| Compound | Space group | Method | Result |
|---|---|---|---|
| Mn2CoNiGe2 | #26 | r²SCAN | density 7.70 g/cm3; E_hull (compound itself excluded from the hull) 20 meV per atom; E_coh 4.19 eV atom⁻¹; density of states at the Fermi level 0.38 per eV per atom |
| LiRuZn2 | Fm-3m | r²SCAN | formation energy from the elements -0.1 eV atom⁻¹ |
| Sr4Ca5Al8 | P-6m2 | r²SCAN | formation energy from the elements -0.2 eV atom⁻¹ |
| Nb2RuB2 | #128 | r²SCAN | atomic volume 12 Å³/atom |